First-principles data

Task: estimate the rev-vdW-DF2 result for Mg in place of one Ni atom 1.4 Å below the Al-terminated NiAl(100) surface (remark: this method missed its lab check on pure metals).
Answer: segregation energy (from the like site 4.3 Å deep, negative if this site is favored) -0.23 eV